DFT results

We ran WC on Mg2Bi2AsP in #5 (remark: doubtful: it includes the strain energy of another functional's geometry) and found that its excess enthalpy over a mechanical mixture of C2 Mg2AsP3 and C2 Mg2Bi3As is 20.96 meV per atom.